First-principles data

| formula | space group | case | theory | result |
|---|---|---|---|---|
| Ba₂RuRhGe₂ | P4̄m2 | - | DFT (PBEsol) | unit-cell parameter a 4.291 Å; c lattice constant 8.300 Å |
| Ag₂In₂TeS₃ | C2 | - | DFT (PBEsol) | excess enthalpy over a mechanical mixture of I4̄2d AgInTe₂ and I4̄2d AgInS₂ 18.02 meV/atom |
| Sc₃Bi₂Se | C2/m | neutral vacancy on the Bi sublattice (site 3 of 3), 36-atom simulation cell | DFT-LDA | density of states within about 0.4 eV of the Fermi energy 0.538 states/eV per atom |
| Fr2NaAsBr6 | Fm-3m | (110) surface, 11.7 Å film | HSE06 hybrid DFT | surface energy σ 0.12 J/m2 |
| Zr2O | P42/mnm | (001) surface, 4.9 Å film | HSE06 hybrid DFT | density of states within about 0.2 eV of the Fermi energy 0.505 states/eV per atom |
| LaScZn2 | P4/mmm | (110) surface, 4.9 Å film | r2SCAN+SOC | density of states within about 0.2 eV of the Fermi energy 1.210 states/eV per atom |
| Au6In | P4/mmm | Pb substituting for In, 1 in 4 | r2SCAN meta-GGA | unit-cell parameter a 4.010 Å; c lattice constant 8.581 Å; average distance from the dopant site to its 12 nearest neighbors 3.034 Å; relative change in mean atomic volume 1.792 % |
| BaPd6Ge4 | P-6m2 | neutral Ge interstitial, 33-atom cell | HSE06 hybrid DFT | density of states within about 0.4 eV of the Fermi energy 0.329 states/eV per atom |
| MoVS₂Se₂ | Pm | - | PBEsol+DMFT | largest screened d-shell local moment in the paramagnetic phase 0.514 Bohr magnetons; largest unscreened (instantaneous) d-shell local moment 1.847 Bohr magnetons |
| Hf₂ZrS₄Te₂ | C2/m | two-dimensional (2D) nanosheet, 2 ML | rVV10 | cleavage energy 0.36 J/m2 |
| Pt₅S₄Se₅Te | P3m1 | neutral Se antisite on the S site (site 2 of 4), 45-atom cell, μ_i = μ_i(pure element) | rVV10 | energy of formation 0.11 eV |
| KOsOBr₄ | C2/m | - | rVV10 | formation energy -1.09 eV/atom |